Computed values

## rutile titania, Cl(i), Δμi = 0 for all elements, relative to the elemental phases
rev-vdW-DF2 with HSE06 band edges results
remark: a lower state may be missing; the guest may have taken a host atom's site; not checked against measurements
formation energy (EF = Eg/2): 3.94 eV
stable charge state q at midgap EF: -1 e

## hydroxylated (-111) surface of monoclinic ZrO2 with 4.5 bridging OH groups per nm², surface Zr atom (bonded to 6 O, and to Cl of the adsorbate; 1.7 Å below the adsorbate-free surface's top heavy atom) beside reacted HCl (split into Cl (on Zr) and H (on O)), at a coverage of 0.75/nm²
r2SCAN on r2SCAN+rVV10 geometries results
remark: other products may be lower
ground-state partial charge on Zr from Bader analysis: 2.63 e
atoms-in-molecules (AIM) charge on Zr with the core vacancy present and its charge counted: 2.65 e

## the reaction Ir(Cp)* → Ir(cyclo[CCHCHCHCH])* + H* on Al/Ir-terminated IrAl(110)
harmonic transition-state theory on RPBE//rev-vdW-DF2 results
log10 of the forward rate constant in s⁻¹ at 200 °C: -1.2
log10 of the forward rate constant in s⁻¹ at 300 °C: 1.1
log10 of the forward rate constant in s⁻¹ at 400 °C: 2.7
log10 kb (s⁻¹ per site, unit coverages) at 300 °C: 4.6

## the aqueous cleavage of the Si-N bond of Si(OH)3-NHSiH3 (a cluster model of silicon nitride) by H2F3⁻, 3 further explicit waters, etchant at 1 mol/L, associative path
ωB97M-V/SMD//B3LYP-D4 results
remark: this method missed its lab check
electronic energy of the entrance-channel complex relative to the separated-reactant asymptote: -56.1 kJ/mol
electronic energy ΔE of the first TS (formation of the silicon-fluorine bond) with the isolated reactants as zero: -28.7 kJ/mol
ΔE_elec of the intermediate (adduct) vs. separated reactants: -94.9 kJ/mol
second-step (Si–N bond scission) transition-state electronic energy relative to the reactants at infinite separation: -86.9 kJ/mol
ΔE_elec of the product complex vs. separated reactants: -123.5 kJ/mol

## InGaZnO4 (amorphous, low density, 5.24 g/cm³), In atom (bonded to 5 O; 2.44 Å from the defect) at an O vacancy holding two H (charge +2; as one H on metal and a hydroxyl; the missing O was bonded to 2 In and 1 Ga; nearest metals Ga at 1.8 Å, In at 2.3 Å, In at 2.4 Å, Ga at 3.2 Å and In at 3.4 Å)
DFT (r2SCAN) results
remark: not checked against measurements; a learned potential made the glass; without the cell's charged background, about 0.2 eV higher per unit of positive charge; with the core hole its sign may differ
initial-state contribution to the In 1s binding energy shift from the average over In atoms in the defect-free film: 0.58 eV
initial-state ΔBE(In 1s) vs. the same atom without the defect: 0.68 eV

## gaseous PCl2(OtBu), name: (tert-butoxy)dichlorophosphine
PBE0-D3(BJ)//ωB97X-D3(BJ) results
remark: not checked against measurements
vertical ionization energy: 9.54 eV
adiabatic ionization energy: 8.65 eV
adiabatic electron affinity: 1.00 eV
anion vertical detachment energy: 3.21 eV

## an isolated pair of neutral H and Ta atoms, lowest electronic state found, head-on collision, by centre-of-mass energy
scalar-relativistic ωB97M-V results
remark: not checked against measurements; lacks spin-orbit coupling, which matters here
minimum approach distance at an energy of 1 eV: 1.228 Å
minimum approach distance at an energy of 3 eV: 1.140 Å
minimum approach distance at an energy of 10 eV: 0.968 Å
minimum approach distance at an energy of 30 eV: 0.764 Å
minimum approach distance at an energy of 100 eV: 0.542 Å

## amorphous Ta2O5 with 4.7 OH/nm², reaction O-H* + RuCpEt(CO)2 → O-RuEt(CO)2* + CpH (RuCpEt(CO)2 = dicarbonyl(cyclopentadienyl)(ethyl)ruthenium), cell footprint 1.27 nm²
r2SCAN+rVV10 results
remark: this method missed its lab check on barriers; one patch of a glass that a learned potential made; the slab has a lower form
surface reaction barrier starting from the adsorbed state: 1.41 eV
ETS − E(separated reactants): 0.27 eV